Simulation summary

Within MS-B86bl, TaRuCu4 [F-43m] is found to have a density of electronic states g(E) within roughly 0.2 eV on either side of the Fermi level of 0.599 states/eV per atom.
Within WC, W2Ru5 [R-3m, no. 166] (+2.4% biaxial strain in the (0001) plane) is found to have a density of electronic states g(E) within roughly 0.2 eV on either side of the Fermi level of 1.150 states/eV per atom.
Zr2Ti2CN3 [R3m] (+2.4% uniaxial strain along [0001], other dimensions held) was studied in revTPSS, where its density of electronic states g(E) within roughly 0.2 eV on either side of the Fermi level equals 0.354 states/eV per atom.
Within r2SCAN+SOC, Ca3Zn3Hg [Imm2, no. 44] is found to have a density of electronic states g(E) within roughly 0.2 eV on either side of the Fermi level of 0.668 states/eV per atom.